r2SCAN + Boltzmann transport with a constant mean free path gives Y$_2$Pt in Pnma, #62 (r2SCAN-relaxed structure, b < a < c) (remark: this method missed its lab check; the bands' parts of the mean Hall coefficient nearly cancel, so unequal scattering could change even its sign; so anisotropic that a polycrystal's value can lie far from the mean) an ordinary weak-field Hall coefficient at 295 K (negative if electron-like) (field along a) of -0.804 ×10⁻¹⁰ m³/C, an ordinary weak-field Hall coefficient at 295 K (negative if electron-like) (field along b) of -4.62 ×10⁻¹⁰ m³/C, an ordinary weak-field Hall coefficient at 295 K (negative if electron-like) (field along c) of 3.94 ×10⁻¹⁰ m³/C and an ordinary weak-field Hall coefficient at 295 K (negative if electron-like) (averaged over directions) of -0.495 ×10⁻¹⁰ m³/C.
r2SCAN + SOC + Boltzmann transport with a constant mean free path predicts that RbCu4S3 in P4/mmm (r2SCAN structure) (remark: the same calculation in r2SCAN missed its lab check; so anisotropic that a polycrystal's value can lie far from the mean) has an ordinary weak-field Hall coefficient at 295 K (negative if electron-like) (field along a) of 11.4 ×10⁻¹⁰ m³/C, an ordinary weak-field Hall coefficient at 295 K (negative if electron-like) (field along c) of 7.29 ×10⁻¹⁰ m³/C and an ordinary weak-field Hall coefficient at 295 K (negative if electron-like) (averaged over directions) of 10.0 ×10⁻¹⁰ m³/C.
HSE06 + Boltzmann transport with a constant mean free path predicts that Li$_2$AuSb in F$\bar{4}$3m, #216 (geometry optimized at the r²SCAN level) (remark: the same calculation in r2SCAN missed its lab check; its Fermi surface is small, so slight doping could change this greatly; the lattice has imaginary phonons at 295 K in one or more functionals) has an ordinary weak-field Hall coefficient at 295 K (negative if electron-like) of -123 ×10⁻¹⁰ m³/C.
PBEsol + Boltzmann transport with a constant mean free path predicts that D011 Al$_3$Ni (crystal structure from r2SCAN, cell edges c, a, b in order of increasing length) (remark: the same calculation in r2SCAN missed its lab check; a component's sign depends on the scattering that is assumed) has an ordinary weak-field Hall coefficient at 295 K (negative if electron-like) (field along a) of 6.30 ×10⁻¹⁰ m³/C, an ordinary weak-field Hall coefficient at 295 K (negative if electron-like) (field along b) of 1.72 ×10⁻¹⁰ m³/C, an ordinary weak-field Hall coefficient at 295 K (negative if electron-like) (field along c) of 3.24 ×10⁻¹⁰ m³/C and an ordinary weak-field Hall coefficient at 295 K (negative if electron-like) (averaged over directions) of 3.76 ×10⁻¹⁰ m³/C.